First-principles data

When the (110) surface of Pt2Mo-type VNi2 (Immm) (10.2 Å film) is calculated with optB86b-vdW (remark: doubtful: it includes the strain energy of another functional's geometry), the γ_surf is 2.60 J/m².
We ran DFT (PBEsol) on the orthorhombic platinum palladium nickel silicide PtPd3Ni2Si3(010) surface (#38) (21.1 Å slab) and found that its γ_surf is 2.14 J/m².